First-principles data

r²SCAN run on Nb6WBi (Pm-3, No. 200), (111) surface finished: workfunction = 3.64 eV